Computed values

Formula & Case & Functional & Si-Ge Wiberg bond order (bond to the leaving group) & Intrinsic atomic orbital charge on the central Si [e] & Intrinsic atomic orbital charge on the leaving Ge [e] & Si-O Wiberg bond order (forming bond) \\
\hline
the first transition state in the aqueous oxidation of the Si-Ge bond of Si(OH)2F-GeH3 (a cluster model of SiGe) by H2O2 & 3 further explicit waters, etchant at 1 mol/L, multistep oxidation; at this point: Si-O forms and H transfer & ωB97M-V/SMD//B3LYP-D4 & 0.86 & 1.58 & 0.12 & 0.35 \\